{"compound": "infinite-layer LaNiO₂", "system": "external pressure of 5 GPa", "method": "HSE06", "density of states within about 0.2 eV of the Fermi level [states/eV per atom]": 0.068, "spin polarisation near the Fermi level [%]": 74.10, "largest spin moment on one atom [μB]": 1.008}
{"compound": "Cd₂Zn₄S₂TeSe₃", "space_group": "Cm, monoclinic", "system": "uniaxial strain ∥ [001]: +2%, transverse dimensions constant", "method": "LDA", "computed band gap [eV]": 0.56}
{"compound": "Lu₂TaNbN₄O₂", "space_group": "Pm, monoclinic", "method": "PBEsol", "bulk modulus [GPa]": 179}
{"compound": "ZrNb₆C₂N₅", "space_group": "Imm2, orthorhombic", "method": "LDA", "remark": "doubtful: it includes the strain energy of another functional's geometry", "formation energy [eV per atom]": -1.44}
{"compound": "CsUTiTe₅ (cesium uranium titanium telluride)", "space_group": "Pmma, orthorhombic", "system": "(001) plane strained biaxially by +2.4%", "method": "r2SCAN", "density of states within about 0.4 eV of the Fermi level [states/eV per atom]": 0.523, "spin polarisation near the Fermi level [%]": 45.39, "largest spin moment on one atom [μB]": 2.270, "mean in-plane stress, positive in tension [GPa]": 1.070}
{"compound": "AuAg2Bi4", "space_group": "C2/m", "method": "r2SCAN", "lowest optical phonon at the zone centre (negative if imaginary) [cm⁻¹]": 31.10}
{"compound": "LaCu₂O₄ (lanthanum copper oxide)", "space_group": "I4₁/a, tetragonal", "method": "SevenNet-l3i5 (machine-learned potential)", "remark": "without LO-TO splitting", "highest zone-center phonon frequency [cm⁻¹]": 572}
{"compound": "Mg₃HgSSe₃", "space_group": "Pm, monoclinic", "method": "M06-HF", "computed smallest direct gap [eV]": 6.867, "median energy of the optical transitions [eV]": 11.82}
{"compound": "Pd4NiAuSn2", "space_group": "Pmmm", "method": "r2SCAN", "density of states within about 0.2 eV of the Fermi level [states/eV per atom]": 0.460}
{"compound": "Sc6SnGeS4", "space_group": "C2/m", "system": "+1% uniaxial strain along [010]", "method": "PBEsol", "density of states within about 0.4 eV of the Fermi level [states/eV per atom]": 0.563, "energy relative to the unstrained cell [meV/atom]": 0.287, "uniaxial stress, positive in tension [GPa]": 0.686}
{"compound": "La₂Hg₆SiGe", "space_group": "Amm2, orthorhombic", "method": "r2SCAN", "volume [Å³ per atom]": 24.1}
{"compound": "K₃Ag₃SbAs", "space_group": "R3m, rhombohedral", "system": "external pressure of 1.5 GPa", "method": "PBEsol", "onset of strong absorption (10 per μm) [eV]": 1.572, "reflectance at 589 nm [%]": 47.13, "refractive index at 589 nm": 4.364, "extinction coefficient at 589 nm": 2.061, "refractive index at 193 nm": 1.175, "extinction coefficient at 193 nm": 1.218}
{"compound": "strontium pyrotantalate", "space_group": "Cmc2₁, orthorhombic", "system": "+0.75% uniaxial deformation along [010]", "method": "r2SCAN", "remark": "doubtful", "hole mass (harmonic mean over directions) [m_e]": 1.907}
{"compound": "Mo₃Co₂NiSi₃ (molybdenum cobalt nickel silicide)", "space_group": "P3m1, trigonal", "system": "uniaxial strain ∥ [11̄00]: +2%, transverse dimensions constant", "method": "r²SCAN+rVV10", "density of states within about 0.2 eV of the Fermi level [states/eV per atom]": 0.528, "energy relative to the unstrained cell [meV/atom]": 4.291, "uniaxial stress, positive in tension [GPa]": 4.848}
{"compound": "GaAs5", "space_group": "Cc", "system": "at 8 GPa", "method": "rev-vdW-DF2", "density of states within about 0.4 eV of the Fermi level [states/eV per atom]": 0.340}
{"compound": "Fe5Co6In", "space_group": "Immm", "method": "PBEsol", "volume [Å³ per atom]": 11.6}